Computed values

DFT (LDA) predicts that the (11-20) surface of AlCrTiC (space group P-6m2) (d_slab = 7.3 Å) has a density of states within about 0.2 eV of the Fermi level of 0.903 states/eV per atom, a spin polarisation near the Fermi level of 0.16 % and a largest spin moment on one atom of 0.105 μB.